First-principles data

| compound | symmetry | system | theory | remark | surface energy [J/m2] |
|---|---|---|---|---|---|
| cesium hexafluoroaurate(V) | R3̄m | (112̄0) facet, 4.0 Å film | PET-MAD-S 1.6 (machine-learned potential) | - | 0.11 |
| Sr₃SiO(100) | Pnma | 3.5 Å film | r2SCAN meta-GGA | - | 0.72 |
| MgZn3SeTe3 | Cm | (010) surface, 10.7 Å film | DFT-LDA | doubtful: it includes the strain energy of another functional's geometry | 0.41 |
| SrSc4Ni5 | P4/mmm | (110) surface, 9.0 Å film | HSE12 | doubtful: it includes the strain energy of another functional's geometry | 1.07 |
| SrPdAuSi₂(100) | I4̄m2 | 4.3 Å film | r2SCAN meta-GGA | - | 0.95 |
| CaPtGa₂(001) | Cmcm | 3.5 Å film | r2SCAN meta-GGA | - | 1.15 |
| RbGaSbH | P3m1 | (11-20) surface, 6.5 Å film | r2SCAN+D4 | doubtful: it includes the strain energy of another functional's geometry | 0.45 |
| CrMoCN(112̄0) | P3m1 | 7.0 Å film | DFT (PBEsol) | - | 3.17 |
| Ti3WCo2 | P4/mmm | (110) surface, 8.6 Å film | r2SCAN meta-GGA | - | 2.37 |
| Pt2Pd | I4/mmm | (110) surface, 7.8 Å film | DFT (PBEsol) | - | 2.13 |
| Ni₂CuAl₄(112̄0) | R3̄m | 4.1 Å film | rMS-RPBEl | doubtful: it includes the strain energy of another functional's geometry | 1.54 |
| YRh₂Sn(100) | I4/mmm | 8.9 Å film | DFT-LDA | doubtful: it includes the strain energy of another functional's geometry | 1.46 |
| CsTlF₂(001) | C2/m | 16.2 Å film | MACE-MPA-0 (machine-learned potential) | - | 0.18 |
| Na₂ThF₆(112̄0) | P3̄1m | 5.6 Å film | DFT (PBEsol) | - | 0.32 |
| NaSO₂(001) | P2/c | 5.8 Å film | DFT-LDA | doubtful: it includes the strain energy of another functional's geometry | 0.29 |
| ScPtGa | Pnma | (010) surface, 8.7 Å film | PET-MAD-S 1.6 (machine-learned potential) | - | 1.73 |
| TiTaNb₂N₄(110) | P4mm | 10.8 Å film | DFT (PBEsol) | - | 1.45 |
| Pt₄Ni₃Ga(100) | I4/mmm | 9.6 Å film | r2SCAN meta-GGA | doubtful | 2.05 |
| SrTe₂(100) | I4/mcm | 6.9 Å film | PBEsol+D3 | doubtful: it includes the strain energy of another functional's geometry | 0.63 |
| Mg₆Ir₂Ag(112̄0) | P3̄m1 | 9.1 Å film | DFT-LDA | doubtful: it includes the strain energy of another functional's geometry | 1.38 |
| In₃PAs₂(100) | Imm2 | 4.3 Å film | PET-MAD-S 1.6 (machine-learned potential) | - | 0.52 |
| orthorhombic NiGe | Pnma | (110) surface, 5.8 Å film | r2SCAN meta-GGA | doubtful: it includes the strain energy of another functional's geometry | 1.64 |
| Tl2HgBr4 | C2/m | (001) surface, 7.7 Å film | HSE06 hybrid DFT | - | 0.03 |
| PdNi₃(101̄0) | R3̄m | 5.2 Å film | SOGGA | doubtful: it includes the strain energy of another functional's geometry | 2.39 |